[AM05] TiFeCoAl in F-43m: mean atomic volume = 11.8 Å³ per atom
[PET-OMat-S (machine-learned potential)] SrNiO3 in P63mc: bulk elastic modulus = 76 GPa
[OFR2] RuB in P-6m2, -0.8% uniaxial strain along [11-20]: mean atomic volume = 10.0 Å³ per atom
[r2SCAN] Pb2SeTe in P4/mmm: ρ = 7.976 g/cc, mean NN distance = 3.185 Å, length of lattice vector a = 4.505 Å, c-axis lattice parameter = 6.370 Å, average distance from the Pb site to its 6 nearest neighbors = 3.185 Å
[PBEsol] B2 ScAg: density of states within about 0.2 eV of the Fermi energy = 0.859 states/eV per atom, Fermi velocity averaged over the Fermi surface = 4.347 10⁵ m/s, Hill shear modulus = 30.71 GPa, Young's modulus E in the Hill approximation = 82.93 GPa, elastic stiffness c11 = 112.9 GPa, elastic stiffness c12 = 81.83 GPa
[WC] Mg5Cd in Amm2 (remark: doubtful: it includes the strain energy of another functional's geometry): formation energy per atom = -0.04 eV per atom
[rVV10] C12H10Cl2HgN2O4 in P-1, -1.5% biaxial strain in the (001) plane: strain-induced change in total energy = 0.443 meV per atom, average in-plane stress (σxx + σyy)/2 (tensile > 0) = -0.410 GPa
[LDA] MgSnBr6 in R-3 (remark: doubtful: it includes the strain energy of another functional's geometry): formation energy per atom = -1.20 eV per atom
[r2SCAN] tantalum pentoxide in C2/m, (010) biaxial strain, ε = -0.75% (remark: doubtful: it relaxed to a cell whose proportions differ from the given one's by over 8%): harmonic mean of the directional hole effective masses = 1.266 m_e, strain-induced change in total energy = 1.062 meV per atom, average in-plane stress (σxx + σyy)/2 (tensile > 0) = -1.103 GPa
[PET-MAD-S 1.6 (machine-learned potential)] Fr4HgP2 in R-3m (remark: without LO-TO splitting): highest phonon wavenumber at q = 0 (without LO–TO splitting) = 329 cm-1
[M06-2X] Ag3BiO4 in I-42m: calculated lowest direct bandgap = 2.805 eV
[PBEsol] CsCl-type NiMn, (001) biaxial strain, ε = -0.5%: density of states within about 0.2 eV of the Fermi energy = 0.774 states/eV per atom, Fermi velocity averaged over the Fermi surface = 3.299 10⁵ m/s, degree of spin polarisation around EF = -64.60 %, maximum site-projected spin moment = 3.419 μB, magnetocrystalline anisotropy energy (positive for an easy axis) = -0.008 meV per atom, MCA energy density (+ easy axis, − easy plane) = -0.109 MJ/m³